Formula  System  Theory  Remark  Result
GaAs  vacancy on the As sublattice adjacent to a Si dopant on an As site (V(As)–Si(As)), charge 0, atom: Si with 4 Ga at 2.34 to 2.41 Å, part of the defect  HSE06 ΔSCF on r2SCAN geometries  such values missed their lab check; one k-point can split like atoms by about 0.3 eV; the frozen core may make Si's shifts 10 to 20% too large  Si 2p core-level binding energy shift relative to substitutional Si on the Ga site in charge state +1 -2.61 eV
amorphous Al2SiO5  reaction Si-O + H2O → Si-OH + H-O of one molecule with one Si-O bond, at one 1.61 Å bond picked as typical, with the attacked Si bonded to 4 O, and the leaving O to 2 Si at an angle of 144° to the bond  r2SCAN on r2SCAN+rVV10 geometries  the same calculation in r2SCAN+rVV10 missed its lab check on reaction energies; a learned potential made the glass; the search is unsure in glasses with a metal  reaction energy relative to the gas-phase molecule and the pristine glass (negative = exothermic) 0.52 eV